Calculations on an ordered Hf<sub>0.5</sub>Ti<sub>0.5</sub>N(110) slab (space group P4/mmm, #123) (4.4 Å thick film) with GGA-PBEsol yield a specific surface energy of 1.6 J m-2. Calculations on an ordered Hf<sub>0.5</sub>Ti<sub>0.5</sub>O<sub>2</sub>(110) slab (space group I4<sub>1</sub>md, #109) (7.1 Å thick film) with PBEsol+U (remark: doubtful: it includes the strain energy of another functional's geometry) yield a specific surface energy of 1.2 J m-2. With PW91, we obtain for a HfSiC<sub>2</sub>(11-20) slab (space group P3m1, #156) (10.1 Å thick film) (remark: doubtful: it includes the strain energy of another functional's geometry) a specific surface energy of 1.2 J m-2. With r²SCAN, we obtain for an α-PbO2-type SnO<sub>2</sub>(100) slab (space group Pbcn, #60) (9.6 Å thick film) (remark: doubtful: it includes the strain energy of another functional's geometry) a specific surface energy of 1.8 J m-2.